Calculated properties

| Compound | Space group | System | Theory | Result |
|---|---|---|---|---|
| AlCo2Ni | P4/mmm | at 12 GPa | r2SCAN+SOC | density of states within about 0.2 eV of the Fermi level 0.638 states/eV per atom; largest spin moment on one atom 1.590 μB; largest orbital moment on one atom, in size 0.065 μB |
| ordered Hf0.5Ti0.5Au | P4mm | - | OFR2 | density of states within about 0.2 eV of the Fermi level 0.508 states/eV per atom; mean Fermi velocity 4.435 10⁵ m/s |